DFT results

tetragonal Tl2HgSnTe4 in #121 was studied in phonons at Γ and the response to a field (r2SCAN+rVV10), where its zero-frequency dielectric constant ε(0) given to AMSET equals 31.6 and its effective phonon energy for polar optical scattering equals 9 meV. tetragonal AgZn2GaO4 in #121 was studied in phonons at Γ and the response to a field (r2SCAN), where its zero-frequency dielectric constant ε(0) given to AMSET equals 10.0 and its effective phonon energy for polar optical scattering equals 58 meV. Within phonons at Γ and the response to a field (r2SCAN), tetragonal Mg2SnGeAs4 in #82 is found to have a zero-frequency dielectric constant ε(0) given to AMSET of 12.2 and an effective phonon energy for polar optical scattering of 33 meV. Within phonons at Γ and the response to a field (r2SCAN+rVV10), LaRhTeO6 in P-31c (temperature: 600, carriers: electrons, doping: 19) is found to have a zero-frequency dielectric constant ε(0) given to AMSET of 13.4 and an effective phonon energy for polar optical scattering of 45 meV. rock-salt MgS in #225 was studied in phonons at Γ and the response to a field (r2SCAN), where its zero-frequency dielectric constant ε(0) given to AMSET equals 14.5 and its effective phonon energy for polar optical scattering equals 50 meV. rhombohedral SrBi2Se4 in #166 was studied in phonons at Γ and the response to a field (r2SCAN+rVV10), where its zero-frequency dielectric constant ε(0) given to AMSET equals 33.9 and its effective phonon energy for polar optical scattering equals 19 meV. Within phonons at Γ and the response to a field (r2SCAN+rVV10), triclinic AgZn3GaS5 in #1 is found to have a zero-frequency dielectric constant ε(0) given to AMSET of 8.5 and an effective phonon energy for polar optical scattering of 40 meV. Within phonons at Γ and the response to a field (r2SCAN), monoclinic Cu2SiSe3 in #9 is found to have a zero-frequency dielectric constant ε(0) given to AMSET of 12.2 and an effective phonon energy for polar optical scattering of 32 meV. Within phonons at Γ and the response to a field (r2SCAN), cubic TaRuSb in #216 is found to have a zero-frequency dielectric constant ε(0) given to AMSET of 29.7 and an effective phonon energy for polar optical scattering of 35 meV. Within phonons at Γ and the response to a field (r2SCAN+rVV10), rhombohedral ZrSnO3 in #148 is found to have a zero-frequency dielectric constant ε(0) given to AMSET of 15.7 and an effective phonon energy for polar optical scattering of 71 meV. Within phonons at Γ and the response to a field (r2SCAN+rVV10), wurtzite ZnTe in P63mc (temperature: 600, bands: hse06, carriers: holes, doping: 19) is found to have a zero-frequency dielectric constant ε(0) given to AMSET of 10.0 and an effective phonon energy for polar optical scattering of 26 meV. orthorhombic RbSb in #19 was studied in phonons at Γ and the response to a field (r2SCAN), where its zero-frequency dielectric constant ε(0) given to AMSET equals 10.5 and its effective phonon energy for polar optical scattering equals 9 meV. Within phonons at Γ and the response to a field (r2SCAN+rVV10), PSe2 in P21 is found to have a zero-frequency dielectric constant ε(0) given to AMSET of 9.8 and an effective phonon energy for polar optical scattering of 14 meV. Sc2TeS2 in Immm was studied in phonons at Γ and the response to a field (r2SCAN+rVV10), where its zero-frequency dielectric constant ε(0) given to AMSET equals 19.1 and its effective phonon energy for polar optical scattering equals 39 meV. trigonal BaCu2GeS4 in #152 was studied in phonons at Γ and the response to a field (r2SCAN), where its zero-frequency dielectric constant ε(0) given to AMSET equals 10.4 and its effective phonon energy for polar optical scattering equals 27 meV. monoclinic Pb3(AsO4)2 in #14 was studied in phonons at Γ and the response to a field (r2SCAN+rVV10), where its zero-frequency dielectric constant ε(0) given to AMSET equals 32.5 and its effective phonon energy for polar optical scattering equals 34 meV. triclinic GaS2 in #2 (temperature: 900, bands: hse06, carriers: electrons, doping: 19) was studied in phonons at Γ and the response to a field (r2SCAN), where its zero-frequency dielectric constant ε(0) given to AMSET equals 8.0 and its effective phonon energy for polar optical scattering equals 26 meV. Within phonons at Γ and the response to a field (r2SCAN+rVV10), SiTeS in P-1 (temperature: 600, bands: hse06, carriers: electrons, doping: 19) is found to have a zero-frequency dielectric constant ε(0) given to AMSET of 6.9 and an effective phonon energy for polar optical scattering of 54 meV. Within phonons at Γ and the response to a field (r2SCAN), tetragonal MgCdSi2As4 in #82 is found to have a zero-frequency dielectric constant ε(0) given to AMSET of 12.2 and an effective phonon energy for polar optical scattering of 33 meV. orthorhombic Mg7SiN6 in #72 was studied in phonons at Γ and the response to a field (r2SCAN), where its zero-frequency dielectric constant ε(0) given to AMSET equals 12.9 and its effective phonon energy for polar optical scattering equals 75 meV. orthorhombic Sr3TaAs3O in #62 was studied in phonons at Γ and the response to a field (r2SCAN+rVV10), where its zero-frequency dielectric constant ε(0) given to AMSET equals 11.8 and its effective phonon energy for polar optical scattering equals 24 meV. monoclinic AgMgGaTe3 in #8 was studied in phonons at Γ and the response to a field (r2SCAN+rVV10), where its zero-frequency dielectric constant ε(0) given to AMSET equals 10.2 and its effective phonon energy for polar optical scattering equals 26 meV. Within phonons at Γ and the response to a field (r2SCAN), rhombohedral MgHgTe2 in #160 is found to have a zero-frequency dielectric constant ε(0) given to AMSET of 13.7 and an effective phonon energy for polar optical scattering of 15 meV. Ba3NbAs3O in Pnma was studied in phonons at Γ and the response to a field (r2SCAN+rVV10), where its zero-frequency dielectric constant ε(0) given to AMSET equals 13.7 and its effective phonon energy for polar optical scattering equals 20 meV.